Simulation summary

1. an extra B atom in amorphous WSi2, relaxed from the largest voids, mean over sites: DFT-r2SCAN (remark: a learned potential made the glass) q_Bader(B) at the energy minimum -1.51 e, QTAIM atomic volume of B at the equilibrium position 11.9 Å³, μ(B) at the equilibrium site 0 Bohr magnetons, nearest-neighbour distance from B at its equilibrium position 2.02 Å
2. amorphous In-Ga-Zn-O (In:Ga:Zn = 3:2:1), O atom (bonded to 3 In, 1 Ga and 1 Zn; 3.67 Å from the defect) at interstitial H (charge -1; as H on metal; nearest metals In at 1.8 Å, In at 2.2 Å, Zn at 2.8 Å, In at 3.2 Å and Ga at 3.4 Å): HSE06 on r2SCAN geometries (remark: such values missed their lab check; a learned potential made the glass; usually not the lowest form at this charge) ¹⁷O QCC (C_Q) -2.83 MHz
3. surface obtained by adding 3.5 Cl atoms per nm² to bare W(110), recoil ejection of WCl from the surface, kick along the outward normal to the group WCl as a whole with ligands that it shared with its neighbours, which has 10 W-W and 2 Cl-W bonds to the surface and whose W lies 1.91 Å below the highest atom, 0.85 nm² cell at 0 K: RPBE on r2SCAN geometries (remark: the same calculation in r2SCAN missed its lab check on differences between elements' cohesive energies) unrelaxed removal energy of neutral WCl (all atoms fixed) 9.72 eV
4. MgF₂(110) slab, ligand transfer F* + SOCl2 → Cl* + SOFCl, which hands Cl to a top Mg atom (originally bonded to 5 F), simulation cell with a 1.58 nm² cross-section parallel to the surface: HSE06-D3(BJ)//r2SCAN+rVV10 (remark: not checked against measurements) ΔE_ads before reaction (negative if bound) -1.11 eV, energy of the adsorbed products relative to the separated reactants, before desorption 0.00 eV, reaction energy ΔE = E(separated products) − E(separated reactants), lowest-energy surface structure found 0.70 eV
5. Al₂SiO₅ in non-crystalline form, reaction Al-O + H2 → Al-H + H-O of one molecule with one Al-O bond, scission of a representative 1.76 Å bond, with 4 O around the attacked aluminum and 3 Al around the leaving oxygen, whose other bonds lie 114° and 128° from it: transition-state theory on r2SCAN+rVV10 (remark: not checked against measurements; a learned potential made the glass; the search is unsure in glasses with a metal; rough, as the saddle's unstable mode wasn't resolved; the attacked bond doesn't fully break; a higher saddle may lie on the way; no tunnelling or back reaction) base-10 logarithm of the unimolecular rate constant in s⁻¹ for reaction of the pre-reactive complex at 400 °C -7.5, log10(r/s⁻¹) for the per-bond rate r at 400 °C and an equilibrium gas pressure of 1 bar -13.3, base-10 logarithm of the unimolecular rate constant in s⁻¹ for reaction of the pre-reactive complex at 900 °C 0.5, log10(r/s⁻¹) for the per-bond rate r at 900 °C and an equilibrium gas pressure of 1 bar -5.0
6. clean (10-10) face of GaN, reaction PH3(g) → PH2* + H* (dissociative adsorption; PH2 goes to the Ga atom and H to the N atom) at two bonded surface atoms (bare Ga and bare N), cell cross-section 1.32 nm² parallel to the surface: ωB97M-V//r2SCAN+rVV10 (remark: not checked against measurements) adsorption energy of the reactant before it reacts (negative values mean binding) -0.99 eV, energy change on going from the separated reactants to the product -2.42 eV
7. zinc-blende boron nitride, C dopant on a N site complexed with a N vacancy (CN–VN), charge +1, spin 1/2, about Cs symmetry, nucleus: B with 1 C at 1.49 Å and 2 N at 1.50 Å, 2.94 Å from the atom with the most spin: r2SCAN on HSE06 geometries (remark: in a test radical the isotropic part was over 25% off the all-electron value) isotropic ¹¹B hyperfine coupling constant 8.34 MHz, ¹¹B anisotropic hyperfine constant b (A∥ = a + 2b) 4.72 MHz
8. the reaction Mo(cyclo[C(CHCH3)CHCHCHCH])* → Mo* + cyclo[C(CHCH3)CHCHCHCH]* on Mo(110): harmonic transition-state theory on optB88-vdW//rev-vdW-DF2 (remark: the same calculation in rev-vdW-DF2 missed its lab check on barriers) log10 of the reverse rate constant in s⁻¹ at 300 °C, per site at unit coverages 10.6
9. gallium phosphide, Sb dopant on a Ga site (SbGa), charge -1, spin 1/2, about C3v symmetry, nucleus: Sb with 3 P at 2.59 Å, part of the defect and with the most spin: DFT-HSE06 e²qQ/h for ¹²¹Sb 405 MHz, ηQ 0.00, site spin magnetisation (Voronoi-cell integration) 0.337 electrons, Ns↑ − Ns↓ in the atom's PAW sphere 0.061 electrons, net p-electron spin within the atom's projector augmented-wave sphere 0.181 electrons, d-projected spin magnetization within the atom's PAW sphere 0.001 electrons
10. HZO in Pc, no. 7, Si dopant on a Hf site complexed with a Ta dopant on a Hf site (SiHf–TaHf), polar orthorhombic phase, Hf and Zr in alternate (001) planes, charge 0, spin 1/2, about C1 symmetry, nucleus: O with 1 Ta at 1.95 Å and 2 Zr at 2.03 to 2.11 Å, 1.95 Å from the atom with the most spin: r2SCAN on HSE06 geometries (remark: this charge is never the stable one) oxygen-17 quadrupole coupling constant (QCC) 1.51 MHz, site spin magnetisation (Voronoi-cell integration) 0.015 electrons
11. AlIr in Pm-3m, no. 221, Si dopant on an Ir site (SiIr): optB86b-vdW on r2SCAN geometries (remark: not checked against measurements) solution energy of Si relative to bulk Si and bulk Ir 3.07 eV
12. non-polar orthorhombic (Pbcn) HfO2 with Al on 12.5% of the cation sites and compensating vacancies on 3.12% of the O sites, clamped to the polar phase's (001) plane at 0% biaxial strain, in its own lowest orientation, one quasi-random Hf28Al4O62 cell: HSE06 on r2SCAN+rVV10 geometries (remark: not checked against measurements) calculated bandgap energy (counting any defect levels) 5.66 eV
13. Ge(110) slab with H atoms on the remaining surface sites, band of the Ge-H stretch of GeH bonded to three Ge (2 modes per cell) beside the reacting site before the step B2H6(g) → BH3* + BH3(g) (at two bonded surface atoms (bare Ge and bare Ge)), cell covering 1.4 square nanometres: DFT-PBEsol mean length of the bonds involved in the stretch 1.555 Å
14. Ti adatom on Si/Ti-terminated C54 TiSi2(100), bulk termination without reconstruction, cell axes ordered so that a is shortest and c longest: DFT-r2SCAN (remark: this method missed its lab check on pure metals' adatoms; a lower path may exist; may depend on the cell's size; may not be converged with the cell's size; uses lower magnetic states in which it wasn't relaxed; this ideal face wouldn't be stable in equilibrium; the path runs obliquely to this direction) activation energy for migration along [0-11] 2.07 eV, migration energy barrier Em along [0-11] with respect to the path's lowest metastable configuration 0.71 eV
15. Ti2AlC in P63/mmc, Ca migration by the vacancy mechanism, on Al's site, paired with a vacancy of Al: DFT-r2SCAN (remark: a structure wasn't relaxed in its final electronic state) net Bader charge of the Ca atom in the transition state 1.02 e, magnetic moment of Ca at the transition state 0.05 Bohr magnetons, transition-state relaxation volume 12.3 Å³, nearest calcium-titanium distance at the transition state 2.87 Å, nearest calcium-aluminum distance at the transition state 3.11 Å
16. cleavage by aqueous H₃PO₄ of the Si-O bond of the SiF₂-O unit in cyclic SiF₂O(SiH₂O) (a model cluster for strained SiO₂), extra explicit waters: 3, etchant: 1 M, mechanism: associative: LC-ωPBE-D3(BJ)/SMD//B3LYP-D4 (remark: this method missed its lab check) free energy of activation ΔG_act (25 °C, max. rise from reactants or any prior minimum) 45.8 kJ mol⁻¹, log10(k_Eyring/s⁻¹) per bond at 25 °C with 1 mol/L etchant 4.8